formula  system  theory  remark  result
bare W(110) slab  reaction Si(OH)(OtBu)3 → Si(OtBu)3* + OH* (Si(OH)(OtBu)3 = tris(tert-butoxy)(hydroxy)silane) at a full inhibitor layer of (dimethylamino)trimethylsilane (bound by SiMe3(NMe2) → SiC5H14N* + ½ H2; 2.0 per nm²), A = 1.48 nm², P = 10 Pa  transition-state theory on r2SCAN+rVV10  not checked against measurements; an unconfirmed saddle; its electronic state is in doubt; with estimated vibrations  activation energy of the reaction from the adsorbed state, from the local Arrhenius slope at 250 °C 3.18 eV; log10 of the forward prefactor in s⁻¹ at 250 °C, with the adsorbed state as the initial state 11.5; log10(k/s⁻¹) from the adsorbed state at 250 °C -19.2; log10 of the reaction probability per impingement at T = 250 °C -31.7
bare Cu(111) slab  reaction HfCp(NMe2)3 → C11H22HfN3* + H* (by C-H scission; HfCp(NMe2)3 = (cyclopentadienyl)tris(dimethylamido)hafnium) at a full inhibitor layer of (dimethylamino)dimethyl(octyl)silane (bound by SiMe2(nOct)(NMe2) → SiC12H28N* + ½ H2; 1.3 per nm²), 1.48 nm² surface unit cell  rev-vdW-DF2//r2SCAN+rVV10  not checked against measurements; a product has no bond to the surface, and might desorb; the inhibitors move aside, over an unknown barrier  energy of the adsorbed products relative to the separated reactants 0.56 eV
bare Mo(110)  reaction MoO2Cl2 → MoO2Cl* + Cl* at a full inhibitor layer of (dimethylamino)dimethyl(octyl)silane (bound by SiMe2(nOct)(NMe2) → SiC12H28N* + ½ H2; 2.6 per nm²), 1.54 nm² cell, gas at 10 Pa  transition-state theory on r2SCAN+rVV10  not checked against measurements; from a constrained structure, not a true saddle; the adsorbed precursor is ionized, so this holds only at about one per cell; the inhibitors move aside, over an unknown barrier; the top may be a constrained point on the way into the layer; with estimated vibrations  log10 of the forward prefactor in s⁻¹ at 400 °C, with the adsorbed state as the initial state 12.2; log10(k/s⁻¹) from the adsorbed state at 400 °C 0.6
amorphous HfO2 slab terminated by 6.7 F per nm²  reaction [C6H6N]H* + Ru(EtCp)2 → [C6H6N]Ru(EtCp)* + EtCpH (Ru(EtCp)2 = bis(ethylcyclopentadienyl)ruthenium) at a full inhibitor layer of aniline (bound by aniline → aniline*; 3.3 per nm²), less one molecule per cell,, 1.19 nm² surface unit cell  HSE06-D3(BJ)//r2SCAN+rVV10  not checked against measurements; one patch of a glass that a learned potential made; other bonds change too; the slab has a lower form  energy of the adsorbed products relative to the separated reactants 1.30 eV; overall reaction energy, separated reactants to separated products 2.11 eV
bare Ru(0001) slab  reaction Hf(NMe2)4 → Hf(NMe2)3* + NMe2* (Hf(NMe2)4 = tetrakis(dimethylamido)hafnium) at a full inhibitor layer of phenol (bound by phenol → C6H5O* + ½ H2; 2.5 per nm²), less one molecule per cell,, A = 1.57 nm², P = 10 Pa  transition-state theory on r2SCAN+rVV10  not checked against measurements; the inhibitors move aside, over an unknown barrier; with estimated vibrations  log₁₀ of the net reaction rate per surface site (s⁻¹) at 150 °C, side reactions ignored -1.0; log₁₀ of the net reaction rate per surface site (s⁻¹) at 250 °C, side reactions ignored -2.1; log₁₀ of the net reaction rate per surface site (s⁻¹) at 350 °C, side reactions ignored -2.8
AlN(0001), with NH2 on three in four of the top Al atoms and NH3 on the rest, carrying the product of N-H* + Ru(cymene)(chd) → N-Ru(cymene)(chd·H)*  reaction Ru(cymene)(chd·H)* + H2 → Ru(chd·H)(H2)* + cymene (with the co-reactant's H-H bond parted), 1.00 nm² surface unit cell  r2SCAN+rVV10  the polar slab has an unscreened field; the precursor's own reaction is doubtful; the reference surface relaxed to a lower form  Ru–H bond length of the newly formed bond in the product 1.58 angstrom
a-InGaZnO4 (6.9 OH/nm²)  reaction O-H* + Ru(EtCp)2 → O-Ru(EtCp)* + EtCpH (Ru(EtCp)2 = bis(ethylcyclopentadienyl)ruthenium) at a full inhibitor layer of aniline (bound by aniline + OH* → C6H6N* + H2O; 4.3 per nm²), less one molecule per cell,, 1.16 nm² surface unit cell  HSE06-D3(BJ)//r2SCAN+rVV10  not checked against measurements; a spectator ligand has slipped on or left its metal; from a constrained structure, not a true saddle; one patch of a glass that a learned potential made; the slab has a lower form  ΔETS (vs. separated reactants) 3.00 eV; ΔETS, inhibited minus uninhibited surface, each at its best site 2.28 eV
amorphous WO3 with an OH density of 4.1 nm⁻², as a model of native W oxide  reaction O-H* + MoCl5 → O-MoCl4* + HCl at a full inhibitor layer of ethanol (bound by EtOH + OH* → C2H5O* + H2O; 3.4 per nm²), 1.46 nm² surface unit cell  rev-vdW-DF2//r2SCAN+rVV10  not checked against measurements; a surface atom is drawn up, over an unknown barrier; one patch of a glass that a learned potential made  overall reaction energy, separated reactants to separated products -0.04 eV